With r²SCAN+rVV10, we obtain for AcOI in P4/nmm an avg. Bader charge (Ac) of 2.19 e, an avg. Bader charge (O) of -1.45 e and an avg. Bader charge (I) of -0.74 e. With r²SCAN, we obtain for V5Si3B in P63/mcm an avg. Bader charge (V) of 0.94 e, an avg. Bader charge (Si) of -1.16 e and an avg. Bader charge (B) of -1.21 e. With r²SCAN, we obtain for the Mn-Pt-Au-Zn compound MnPtAuZn in I-4m2 an avg. Bader charge (Mn) of 1.02 e, an avg. Bader charge (Pt) of -0.92 e, an avg. Bader charge (Au) of -0.67 e and an avg. Bader charge (Zn) of 0.58 e. Calculations on MnGeSe3 in R-3 with r²SCAN+rVV10 yield an avg. Bader charge (Mn) of 1.17 e, an avg. Bader charge (Ge) of 0.75 e and an avg. Bader charge (Se) of -0.64 e. Calculations on KCaMnBr5 (potassium calcium manganese bromide) in C2/c with r²SCAN+U+rVV10 yield an avg. Bader charge (K) of 0.87 e, an avg. Bader charge (Ca) of 1.57 e, an avg. Bader charge (Mn) of 1.32 e and an avg. Bader charge (Br) of -0.75 e. Calculations on the Y-Sc compound Y7Sc in Fm-3m with r²SCAN yield an avg. Bader charge (Y) of 0.19 e and an avg. Bader charge (Sc) of -0.73 e. Calculations on La3Cu4P4F2 in I4/mmm with r²SCAN yield an avg. Bader charge (La) of 1.81 e, an avg. Bader charge (Cu) of 0.20 e, an avg. Bader charge (P) of -1.14 e and an avg. Bader charge (F) of -0.83 e. Calculations on La7ReBr12 in R-3 with r²SCAN+rVV10 yield an avg. Bader charge (La) of 1.60 e, an avg. Bader charge (Re) of -2.35 e and an avg. Bader charge (Br) of -0.74 e. Calculations on Sr2Pd3AgGe4 (strontium palladium silver germanide) in P-4m2 with r²SCAN yield an avg. Bader charge (Sr) of 1.41 e, an avg. Bader charge (Pd) of -0.73 e, an avg. Bader charge (Ag) of -0.31 e and an avg. Bader charge (Ge) of -0.08 e. Calculations on LaRh2ZnSi in P4/nmm with r²SCAN yield an avg. Bader charge (La) of 1.58 e, an avg. Bader charge (Rh) of -1.08 e, an avg. Bader charge (Zn) of 0.10 e and an avg. Bader charge (Si) of 0.48 e. With r²SCAN, we obtain for RbCu3S2 in C2/m an avg. Bader charge (Rb) of 0.80 e, an avg. Bader charge (Cu) of 0.38 e and an avg. Bader charge (S) of -0.97 e. With r²SCAN+rVV10, we obtain for Cs3Ag2PdBr9 (cesium silver palladium bromide) in P-3m1 an avg. Bader charge (Cs) of 0.85 e, an avg. Bader charge (Ag) of 0.62 e, an avg. Bader charge (Pd) of 0.63 e and an avg. Bader charge (Br) of -0.49 e. With r²SCAN, we obtain for LaCo2GaN in Cmcm an avg. Bader charge (La) of 1.65 e, an avg. Bader charge (Co) of 0.02 e, an avg. Bader charge (Ga) of -0.22 e and an avg. Bader charge (N) of -1.46 e. With r²SCAN, we obtain for the Sr-Pd-Ga compound SrPd4Ga6 in P-6m2 an avg. Bader charge (Sr) of 1.40 e, an avg. Bader charge (Pd) of -0.84 e and an avg. Bader charge (Ga) of 0.33 e. With r²SCAN+U, we obtain for Mn5O8 (manganese oxide) in C2/m an avg. Bader charge (Mn) of 1.84 e and an avg. Bader charge (O) of -1.15 e. Calculations on the Sc-Ru-Ga compound Sc3Ru4Ga in P4/mmm with r²SCAN yield an avg. Bader charge (Sc) of 1.48 e, an avg. Bader charge (Ru) of -1.20 e and an avg. Bader charge (Ga) of 0.37 e. Calculations on MgZr2Pd2 in P4/mbm with r²SCAN yield an avg. Bader charge (Mg) of 1.35 e, an avg. Bader charge (Zr) of 1.44 e and an avg. Bader charge (Pd) of -2.12 e. Calculations on Au6InO8Cl in Fm-3m with r²SCAN yield an avg. Bader charge (Au) of 1.00 e, an avg. Bader charge (In) of 1.93 e, an avg. Bader charge (O) of -0.90 e and an avg. Bader charge (Cl) of -0.70 e. With r²SCAN, we obtain for Au14InGe (gold indium germanide) in Amm2 an avg. Bader charge (Au) of -0.09 e, an avg. Bader charge (In) of 0.87 e and an avg. Bader charge (Ge) of 0.33 e. With r²SCAN+rVV10, we obtain for C2H6AlBr3Te in Pbcm an avg. Bader charge (Al) of 2.28 e, an avg. Bader charge (C) of -0.37 e, an avg. Bader charge (H) of 0.08 e, an avg. Bader charge (Te) of 0.34 e and an avg. Bader charge (Br) of -0.79 e. With r²SCAN+rVV10, we obtain for K4Ba2GeP4 in Cc an avg. Bader charge (K) of 0.74 e, an avg. Bader charge (Ba) of 1.31 e, an avg. Bader charge (Ge) of 0.55 e and an avg. Bader charge (P) of -1.53 e. With r²SCAN, we obtain for the Ti-Ru-Cu compound Ti2RuCu in P4/mmm an avg. Bader charge (Ti) of 1.35 e, an avg. Bader charge (Ru) of -1.71 e and an avg. Bader charge (Cu) of -1.00 e. Calculations on MgAl2Se4 in R-3m with r²SCAN+rVV10 yield an avg. Bader charge (Mg) of 1.68 e, an avg. Bader charge (Al) of 2.21 e and an avg. Bader charge (Se) of -1.52 e. With r²SCAN, we obtain for TmScO2Se in P21/m an avg. Bader charge (Tm) of 2.11 e, an avg. Bader charge (Sc) of 2.03 e, an avg. Bader charge (O) of -1.38 e and an avg. Bader charge (Se) of -1.38 e.